Simulation summary

amorphous Al2O3 with 7.2 OH per nm², surface Al atom (bonded to 4 O, and to C of the adsorbate; 1.6 Å below the adsorbate-free surface's top heavy atom) beside intact adsorbed MgCp2, coverage 0.90 per nm² | r2SCAN+rVV10 (remark: one small patch, and a learned potential made the glass; the surface is metastable, as it has a lower form; partly dissociated, with a bond stretched by over 18%; a bond of the surface opens) | length of the shortest aluminum–oxygen bond 1.87 angstrom | longest Al–O bond length 1.96 angstrom | Al(surface)-C(adsorbate) bond distance 2.08 angstrom